Simulation summary

- LiCa3NbN4 (C2/c, no. 15): r²SCAN with independent particles and HSE06's gap, at long wavelengths static birefringence Δn (IPA) 0.074, static refractive index in the independent-particle approximation 2.26
- Li3Al3SiCl16 (P-43n, no. 218): r²SCAN crystal density 1.84 g/cm^3, decomposition energy (negative if stable) 0 meV atom⁻¹, cohesive energy 3.59 eV per atom